Computed values

Q: What does r2SCAN give for Pt4GaSi (P4/mmm)?
A: The real part of the dielectric function at 633 nm is -7.3 and the imaginary part of the dielectric constant at a wavelength of 633 nm is 24.

Q: What does r2SCAN give for Sr6Mg7 (R-3m)?
A: The real part of the dielectric function at 633 nm is -11 and the imaginary part of the dielectric constant at a wavelength of 633 nm is 5.9.

Task: estimate the r2SCAN result for LaMgB (Cmcm).
Answer: real part of the dielectric function at 633 nm -8.3 and imaginary part of the dielectric constant at a wavelength of 633 nm 15

Q: What does r2SCAN give for Pd2Au3Bi4 (C2/m)?
A: The real part of the dielectric function at 633 nm is -4.4 and the imaginary part of the dielectric constant at a wavelength of 633 nm is 23.

Q: What does r2SCAN give for Sr3Rh2 (Cmmm)?
A: The real part of the dielectric function at 633 nm is 1.0 and the imaginary part of the dielectric constant at a wavelength of 633 nm is 16.

Q: What does r2SCAN give for RhGaSn (F-43m)?
A: The real part of the dielectric function at 633 nm is -2.5 and the imaginary part of the dielectric constant at a wavelength of 633 nm is 6.9.

Q: What does r2SCAN give for LaMgPdSi2 (I-4m2)?
A: The real part of the dielectric function at 633 nm is 2.9 and the imaginary part of the dielectric constant at a wavelength of 633 nm is 15.

Q: What does r2SCAN+rVV10 give for MgTi8S16 (P-3m1)?
A: The real part of the dielectric function at 633 nm is 7.6 and the imaginary part of the dielectric constant at a wavelength of 633 nm is 12.